First-principles data

| formula | system | functional | remark | N↑ − N↓ in the atom's Voronoi cell [electrons] |
|---|---|---|---|---|
| 4H-SiC | aluminum-fluorine pair (Al<sub>Si</sub>–F<sub>i</sub>), 4H polytype, charge -1, spin 1/2, on the hexagonal site of Si, about C1 symmetry, nucleus: Si with 1 F at 1.83 Å and 4 C at 1.90 to 1.93 Å, 1.9 Å from the atom with the most spin | DD-PBE0 on HSE06 geometries | this charge is never the stable one | -0.006 |